{"formula": "Mn2TlAsTe", "sg": "P4/mmm", "xc": "r2SCAN+rVV10", "net spin moment [μ_B/atom]": 0.00}
{"formula": "MgInAlTe4", "sg": "I-4", "xc": "r2SCAN+rVV10", "net spin moment [μ_B/atom]": 0.00}
{"formula": "CaPdIn2", "sg": "Cmcm", "xc": "GGA-PBE", "net spin moment [μ_B/atom]": 0.00}
{"formula": "NaReO4", "sg": "P-43m", "xc": "GGA-PBE", "net spin moment [μ_B/atom]": 0.00}
{"formula": "Ti2Co3IrBe2", "sg": "Pn-3m", "xc": "r²SCAN", "remark": "the magnetic order is undecided", "net spin moment [μ_B/atom]": 0.00}
{"formula": "LiNi3O4", "sg": "Cmmm", "xc": "r2SCAN+U", "remark": "the magnetic order is undecided", "net spin moment [μ_B/atom]": 0.12}
{"formula": "FeGaO2(OH)2", "sg": "Fdd2", "xc": "r2SCAN+U", "net spin moment [μ_B/atom]": 0.00}
{"formula": "Sr2EuI4Cl2", "sg": "C2/c", "xc": "GGA-PBE", "net spin moment [μ_B/atom]": 0.78}
{"formula": "UO2(OH)", "sg": "Cm", "xc": "r2SCAN+rVV10", "net spin moment [μ_B/atom]": 0.00}
{"formula": "Zr4Rh", "sg": "I4/m", "xc": "r²SCAN", "net spin moment [μ_B/atom]": 0.00}
{"formula": "FeSO4", "sg": "I41/amd", "xc": "r²SCAN", "net spin moment [μ_B/atom]": 0.00}
{"formula": "Ir3Se2Br5", "sg": "P3", "xc": "r2SCAN+D4", "net spin moment [μ_B/atom]": 0.00}